Calculated properties

+1%-strained AlIn3Sb4 was studied in golden rule with model ε(q) on k·p from HSE with spin-orbit coupling, exact exchange interpolated by composition, where its log10 of the direct hole Auger coefficient Cp equals -29.59 cm⁶/s.
thallium(I) orthosilicate (space group I-4) was studied in r2SCAN, where its density equals 7.56 g/cm³, its energy above competing phases equals 67 meV/atom and its cohesive energy equals 4.18 eV/atom.
PdRe (space group P-6m2) was studied in r2SCAN+rVV10, where its formation energy equals 0.14 eV/atom.
Within r2SCAN+rVV10, the fcc ruthenium monohydride (311) surface is found to have a work function of 5.61 eV.
Al4Sr (space group I4/mmm) was studied in r2SCAN+rVV10, where its density equals 2.94 g/cm³, its energy above competing phases equals -71 meV/atom, its cohesive energy equals 3.64 eV/atom and its states at Fermi level equals 0.25 per eV per atom. In experiments on Al4Sr (I4/mmm), the density is 2.948 g/cm³ (X-ray density).
The (103) surface of Pt2AuGa (space group P4/nmm) was studied in r2SCAN, where its work function equals 5.07 eV.
CsCl-type uranium monobismuthide was studied in r2SCAN+rVV10, where its computed band gap equals 0.00 eV.
The (001) surface of MgZrCu2Sn2 (space group P-4m2) was studied in PET-MAD, on structures that it relaxed and DFT didn't (remark: on the first side of (001), nearest to Cu and Sn), where its energy of H2's fragments side by side by a learned potential, which relaxed the structures equals -0.71 eV.
emplectite (CuBiS2) was studied in r2SCAN, where its net magnetic moment equals 0.00 μB/atom.
Within PBE, the +1.5%-strained HS–Si–Si–CH3 dimer configuration is found to have a strain and crowding energy of -0.01 eV per dimer and an ionisation energy of 4.39 eV.
a 4-fold vacancy next to a single Sr atom in polar HfO2 (Δμ(O) = −3 eV) was studied in VASP (PBEsol, Makov-Payne), where its depth of the first electron equals 1.27 eV, its optical depth of the first electron equals 2.41 eV and its correlation energy U equals 0.336 eV.
the beryllium telluride (110) surface (space group F-43m) was studied in r2SCAN+rVV10, where its semilocal ionisation energy equals 5.44 eV and its semilocal electron affinity equals 3.15 eV.